monoclinic HfO₂ in P2₁/c, mercury substituting for hafnium, charge -3, spin 1/2, about C1 symmetry, nucleus: O with 3 Hf at 2.09 to 2.14 Å, 2.59 Å from the atom with the most spin by hybrid DFT (HSE06) (remark: this charge is never the stable one) => atomic p spin population ρp (PAW sphere) 0.027 electrons
zircon-type HfSiO₄, boron substituting for silicon neighboring fluorine substituting for oxygen, charge +1, spin 1/2, about Cs symmetry, nucleus: O with 1 B at 1.43 Å and 2 Hf at 2.38 to 2.50 Å, with the most spin by hybrid DFT (HSE06) => atomic p spin population ρp (PAW sphere) 0.650 electrons
cubic diamond (C), beryllium-vacancy complex, charge +1, spin 1/2, about Cs symmetry, nucleus: Be with 6 C at 1.95 to 2.07 Å, part of the defect, 2.03 Å from the atom with the most spin by hybrid DFT (HSE06) (remark: may not be the lowest state of this charge) => atomic p spin population ρp (PAW sphere) 0.079 electrons
monoclinic ZrO2 in P21/c, Hf on Zr's site next to Y on Zr's site, charge +1, spin 1, about C1 symmetry, nucleus: O with 2 Zr at 2.18 to 2.20 Å and 1 Y at 2.37 Å, with the most spin by hybrid DFT (HSE06) => atomic p spin population ρp (PAW sphere) 0.659 electrons
alpha-quartz SiO2 in P3221, Cd on Si's site, charge +2, spin 2, about C2 symmetry, nucleus: O with 2 Si at 1.59 to 1.63 Å, 2.49 Å from the atom with the most spin, mean of 2 alike by hybrid DFT (HSE06) (remark: a lower, rearranged state exists; the ground state is unsure) => atomic p spin population ρp (PAW sphere) 0.060 electrons
rutile TiO₂, iridium substituting for titanium, charge 0, spin 1/2, about C2h symmetry, nucleus: O with 1 Ir at 1.96 Å and 2 Ti at 1.97 to 1.98 Å, 1.96 Å from the atom with the most spin, mean of 2 alike by hybrid DFT (HSE06) => atomic p spin population ρp (PAW sphere) 0.055 electrons
ZrHfO₄ in Pc, fluorine substituting for oxygen neighboring yttrium substituting for zirconium, polar orthorhombic phase, Hf and Zr in alternate (001) planes, charge +1, spin 1/2, on the O site with 1 Hf and 2 Zr at a mean 2.11 Å, about C1 symmetry, nucleus: O with 2 Hf at 2.05 to 2.29 Å and 1 Zr at 2.17 Å, 2.39 Å from the atom with the most spin by hybrid DFT (HSE06) (remark: a lower, rearranged state exists) => atomic p spin population ρp (PAW sphere) 0.223 electrons
MgO, scandium substituting for magnesium neighboring the magnesium vacancy, charge 0, spin 1/2, about Cs symmetry, nucleus: O with 6 Mg at 2.08 to 2.14 Å, 2.94 Å from the atom with the most spin, mean of 2 alike by hybrid DFT (HSE06) (remark: HSE06, which gave the structure, may spread the hole too far) => atomic p spin population ρp (PAW sphere) 0.025 electrons
alpha-Al2O3 in R-3c, Ga on Al's site next to a vacancy of O, charge +1, spin 1/2, about C1 symmetry, nucleus: O with 3 Al at 1.83 to 1.98 Å and 1 Ga at 2.05 Å, 2.05 Å from the atom with the most spin by hybrid DFT (HSE06) (remark: this charge is never the stable one) => atomic p spin population ρp (PAW sphere) 0.038 electrons
sinoite (Si₂N₂O), boron substituting for silicon neighboring antisite nitrogen on the oxygen sublattice, charge +1, spin 1/2, about C1 symmetry, nucleus: N with 3 Si at 1.66 to 1.75 Å, 2.99 Å from the atom with the most spin by hybrid DFT (HSE06) => atomic p spin population ρp (PAW sphere) 0.010 electrons
beta-Ga₂O₃, tin substituting for gallium neighboring an oxygen self-interstitial, charge 0, spin 1/2, on the Ga site with 6 O at a mean 2.00 Å, about C1 symmetry, nucleus: O with 2 Ga at 1.86 to 1.91 Å, 1 Sn at 2.05 Å and 1 O at 2.11 Å, 2.11 Å from the atom with the most spin by hybrid DFT (HSE06) (remark: this charge is never the stable one) => atomic p spin population ρp (PAW sphere) 0.190 electrons
AlN, boron substituting for aluminum neighboring the nitrogen vacancy, charge 0, spin 1/2, about Cs symmetry, nucleus: N with 1 B at 1.60 Å and 3 Al at 1.90 to 1.94 Å, 1.6 Å from the atom with the most spin by hybrid DFT (HSE06) => atomic p spin population ρp (PAW sphere) 0.014 electrons